Simulation summary

## La$_{3}$IrAu (Cmcm, #63), (110) surface, 11.9 Å thick
r2SCAN+SOC results
mean density of states in a window of roughly ±0.2 eV centred on E$_{F}$: 0.920 states/eV per atom

## Pt$_{6}$Ni$_{5}$P (Immm, #71), (001) surface, 5.7 Å thick
r2SCAN meta-GGA results
mean density of states in a window of roughly ±0.2 eV centred on E$_{F}$: 0.977 states/eV per atom
spin polarization near E$_{F}$: -58.00 %
largest atomic spin magnetic moment: 1.142 Bohr magnetons

## La6Co2Pd (P-31m), (11-20) surface, 13.9 Å film
SG4 results
mean density of states in a window of roughly ±0.2 eV centred on E$_{F}$: 1.104 states/eV per atom

## HfZrAg (P4/mmm)
vdW-DF-cx results
mean density of states in a window of roughly ±0.2 eV centred on E$_{F}$: 0.524 states/eV per atom

## CaZnSi (P63/mmc)
DFT-LDA results
mean density of states in a window of roughly ±0.2 eV centred on E$_{F}$: 0.200 states/eV per atom

## Co$_{3}$Pt$_{2}$Al, slab model of the (110) surface, film thickness ca. 8 Å, Miller indices {110} referred to the underlying tetragonal lattice
BLYP results
mean density of states in a window of roughly ±0.2 eV centred on E$_{F}$: 1.314 states/eV per atom
spin polarization near E$_{F}$: -55.91 %
largest atomic spin magnetic moment: 1.946 Bohr magnetons

## NiCu, slab model of the (001) surface, t ≈ 12 Å, outermost Cu atoms replaced with Ag
DFT (PBEsol) results
mean density of states in a window of roughly ±0.2 eV centred on E$_{F}$: 1.322 states/eV per atom
spin polarization near E$_{F}$: -53.53 %
largest atomic spin magnetic moment: 0.418 Bohr magnetons

## MgTaRu$_{2}$ (Fm-3m, #225)
r2SCAN+rVV10 results
mean density of states in a window of roughly ±0.2 eV centred on E$_{F}$: 0.720 states/eV per atom
Fermi velocity averaged over the Fermi surface: 4.230 10⁵ m/s